Calculated properties

| Crystal | Case | Method | Remark | Result |
|---|---|---|---|---|
| uncovered (0001) face of cobalt | Cl atom (bonded to W) of intact adsorbed WCl5, surface concentration Γ = 1.19 nm⁻² | r2SCAN ΔSCF on r2SCAN+rVV10 geometries | not checked against measurements | Cl 2p3/2 BE shift, initial-state part (adsorbate-free surface WF added, reference: Cl bonded to H in gas-phase HCl) -0.71 eV |
| bare hexagonal La₂O₃(0001) surface | Cl atom (bonded to 3 La of the surface) of reacted SiMe3Cl (split into C3H9Si (on O) and Cl (on La)), surface concentration Γ = 0.83 nm⁻² | r2SCAN ΔSCF on r2SCAN+rVV10 geometries | not checked against measurements; other products may be lower | initial-state part of the Cl 2p3/2 shift (relative to Cl bonded to Si in gaseous SiMe3Cl) -1.41 eV |
| clean α-Al₂O₃(0001) slab | Cl atom (in Cl5W; bonded to W; one of 3 alike) of reacted WCl6 (split into Cl5OW (with O from the slab, on Al) and Cl (on Al)), surface concentration Γ = 0.73 nm⁻² | r2SCAN ΔSCF on r2SCAN+rVV10 geometries | not checked against measurements; other products may be lower | Cl 2p3/2 binding-energy shift excluding final-state relaxation, relative to Cl bound to W in gaseous WCl₆ -0.31 eV |